Calculated properties

Q: What does ωB97X-D3(BJ) give for the reactant complex of the gas-phase protolysis W(CH3)6 + HCOOH → W(HCOO)(CH3)5 + CH4 (singlet)?
A: The entropy at 298 K and 1 bar relative to the separated reactants is -190.0 J/(mol K) and the total Hirshfeld charge on the first reactant's atoms is -0.19 e.